Calculated properties

B4Fe (No. 58)
functional: r2SCAN
density ρ: 4.63 g/cc
decomposition energy (negative if stable): 14 meV/atom
E_coh per atom: 5.98 eV atom⁻¹
electronic density of states at the Fermi level N(EF): 0.29 per eV per atom

Cu2MoNi5 (112) surface (No. 139), non-spin-polarized
functional: r2SCAN
electron work function: 4.76 eV

rhombohedral AlLaO3 (No. 167)
functional: r2SCANh, of the electrons alone, at long wavelengths
birefringence: 0.014
real part of the refractive index: 2.052
expt.: refractive index 2 (single crystal, at 611 nm)

Sr8Bi4H2O (I4/mmm), (001) surface
functional: r2SCAN
surface energy σ: 0.39 J m⁻²

Y2FeCo2 (Cmce)
functional: r2SCAN
theoretical E_gap: 0.00 eV

InN2Ti3 (10-12) surface (No. 194)
functional: r2SCAN
electron work function: 3.44 eV

Ti4CN (Imma)
functional: r2SCAN
modulus of rigidity (G): 58 GPa
elastic modulus: 154 GPa

InPPt5 (No. 123)
functional: r2SCAN
ρph(300 K) along the best-conducting direction (r2SCAN): 13.73 μΩ-cm
r2SCAN electrical resistivity anisotropy ratio (max/min): 1.41
ρph(77 K) from Ziman's formula with r2SCAN: 3.30 μΩ-cm
r2SCAN relative temperature coefficient of the electron-phonon resistivity, d(ln ρ)/dT, at 300 K: 0.353 % per K
r2SCAN Drude scattering time τ at 300 K: 24.1 fs
r2SCAN plasma frequency: 3.46 eV

Tb7Cu3Te12 (P1)
functional: HSE06
remark: 4f levels left out
theoretical Eg (direct): 1.74 eV
theoretical Eg^SOC: 0.74 eV

InMoZr2 (No. 123)
functional: r2SCAN
formation energy per atom: -0.28 eV atom⁻¹

Ba2PbTeO6 (C2/m)
functional: HSE06
net magnetic moment μ: 0.00 μB per atom

GdO9Ta3 (No. 11)
functional: r2SCAN
remark: the magnetic order is undecided
highest magnetic moment on any atom: 6.89 μB
volume magnetization μ0M: 0.00 T
energy by which FM order is favored over the best competing order: 0.0 meV per magnetic atom

CdHgMg2Se4 (No. 121), temperature: 300, grain: 50, mass of: Cd, mass: 65.4
functional: Boltzmann equation in r2SCAN+rVV10, with Cd's mass set to 65.4
κl,avg (T = 300 K, grain size 50 nm, BTE/r2SCAN, mass of one species altered): 1.10 W/m·K

Co3Fe2Ga (No. 164)
functional: r2SCAN
second-highest principal plasma energy divided by the highest: 1
solar absorptance αs (flat surface): 40 %
visible light transmittance of a film 10 nm thick: 20 %
−Re(ε)/Im(ε) at a wavelength of 633 nm: 0.21
reflectance at 633 nm: 61 %
polarization-dependent reflectance difference (633 nm): 2 points

MnRhSb6 (C2/m), (001) surface
functional: r2SCAN
electron work function: 4.51 eV

Ni12P7Zr2 (No. 174)
functional: r2SCAN
λ⟨ω²⟩ (r2SCAN): 138 meV²
logarithmically averaged phonon energy ħω_log: 17.9 meV